In₂NP [No. 156] | DFT-PBE | mean density of states in a window of roughly ±0.2 eV centred on E_F 0.125 states/eV per atom
AuCrTe₂ [No. 164] | vdW-DF-cx | mean density of states in a window of roughly ±0.2 eV centred on E_F 0.368 states/eV per atom | mean magnitude of the group velocity on the Fermi surface 5.209 10⁵ m/s | spin polarization near the Fermi level 25.62 % | maximum local spin moment 3.122 Bohr magnetons
lithium bismuthate (LiBiO₃) [No. 167] | DFT-PBEsol | bulk modulus 116 GPa
MgSnGe₂O₄ [No. 107], under 2 GPa pressure | rev-vdW-DF2 | volume change -3.634 %
YSc4InN6 [Cm], +1.2% shear strain between [010] and [001] | DFT (r2SCAN) | strain-induced change in total energy 0.762 meV/atom | τ_shear 1.675 GPa
Cu₂CdZnO₄ [No. 6] | DFT (r2SCAN) | mean density of states in a window of roughly ±0.2 eV centred on E_F 0.760 states/eV per atom
bismuth selenide (Bi₂Se₃), ultrathin sheet | HSE06@PBE | E_vac − E_CBM 4.96 eV
GdCo₆Si₆ [No. 191] | PBE+U | maximum local spin moment 6.910 Bohr magnetons
PbSb2O6-type strontium metaantimonate [No. 162] | DFT-PBEsol | heat of formation -2.02 eV/atom
BiInGa₂O₆ [No. 146] | PBE0 | calculated minimum vertical band gap 4.706 eV
ordered Ga₀.₇₅Al₀.₂₅As [No. 156], under 2 GPa pressure | DFT-PBE | calculated E_gap 0.59 eV; vs experiment: Ga0.75Al0.25As (alloy, F-43m): band gap 1.81 eV (film, 300 K, direct, reflectivity)
B₂NP [No. 187] | rev-vdW-DF2 | electron effective mass m* 0.12 m₀
TiSi₃O₈ [No. 65] | DFT-PBEsol | calculated minimum vertical band gap 1.706 eV
rock-salt manganese telluride [No. 225] | LAK (remark: not the ground state) | mean density of states in a window of roughly ±0.2 eV centred on E_F 0.092 states/eV per atom | spin polarization near the Fermi level 97.96 % | maximum local spin moment 4.515 Bohr magnetons; vs experiment: MnTe (NiAs type, P63/mmc): ordered moment 5 μB (for Mn)
MnWP₂O₈ [No. 11] | PBE+U | maximum local spin moment 4.640 Bohr magnetons
Sb₄Al₂P₃As₃ [No. 156], under 4 GPa pressure | PBE+D3(BJ) | lattice parameter a 3.767 Å | lattice parameter c 24.14 Å | theoretical density 4.806 g/cm3 | mean NN distance 2.496 Å | distance from antimony to the closest atom in its first coordination shell 2.587 Å | maximum distance from Sb to its first-shell neighbors 2.674 Å